Simulation summary

## Na4Au2I5Cl (C2/m)
SevenNet-l3i5 (machine-learned potential) results
softest optical mode frequency at q = 0 (negative if unstable): -53.22 cm-1

## Sb2S3 (antimony trisulfide) (R-3c), keeping the Sb2Se3 lattice
r2SCAN meta-GGA results
⟨dNN⟩: 2.548 Å
average S-site bond length (4 nearest neighbors): 2.876 Å

## Rb3CrO8 (I-42m), keeping the K3CrO8 lattice
RS-DDH results
computed E_gap: 5.37 eV

## Ta2TiNb12 (I4/m)
r2SCAN meta-GGA results
cell parameter a: 7.371 Å
cell length c: 9.908 Å
crystal density: 9.408 g/cm^3
⟨dNN⟩: 2.826 Å
shortest Ta nearest-neighbour distance: 2.870 Å
longest Ta–neighbour distance in the first coordination sphere: 2.887 Å

## LaZn4Ga2 (Cmmm), at 5 GPa
PET-OMat-S (machine-learned potential) results
isotropic shear modulus μ (Hill approximation): 48.78 GPa
polycrystalline Young's modulus (Hill): 124.7 GPa
ν_VRH: 0.278
longitudinal wave speed cL in a polycrystal: 4.646 km/s
polycrystalline transverse sound velocity: 2.577 km/s
Debye temperature from elastic wave velocities: 329.6 K

## ScV2Ga4 (I4/mmm)
AM05 results
density of electronic states g(E) within roughly 0.2 eV on either side of the Fermi level: 0.531 states/eV per atom

## In4GaAs3Sb2 (Imm2)
HSE06 hybrid DFT results
remark: doubtful: it includes the strain energy of another functional's geometry
heat of formation: -0.02 eV atom⁻¹

## HfMoTa2Si4 (Pmmm)
HSE06 hybrid DFT results
density of electronic states g(E) within roughly 0.2 eV on either side of the Fermi level: 0.385 states/eV per atom

## FeNi3B4 (Pmm2)
r2SCAN meta-GGA results
remark: doubtful: it includes the strain energy of another functional's geometry
heat of formation: -0.24 eV atom⁻¹

## C27H20OSe2 (P-1)
DFT-LDA results
mh* (harmonic average over directions): 4.911 m₀

## HfZrSnTe6 (P3m1), ε_biax = +1.6% in the (11-20) plane, all other strains zero
rev-vdW-DF2 results
computed E_gap: 0.00 eV

## CsHgAs3O6 (R3)
mBJ results
CBM effective mass: 1.28 m₀

## Si (silicon) (R-3m)
r2SCAN meta-GGA results
density of electronic states g(E) within roughly 0.2 eV on either side of the Fermi level: 0.386 states/eV per atom

## Rb2AgCrI6 (P-3m1), FM
DFT-LDA results
largest atomic spin magnetic moment: 3.151 μB

## Bi3RuMn2O9 (C2/m)
HSE06 hybrid DFT results
largest atomic spin magnetic moment: 3.976 μB

## MgZnCo4S8 (F-43m)
evGW@r2SCAN results
computed minimum direct band gap: 1.863 eV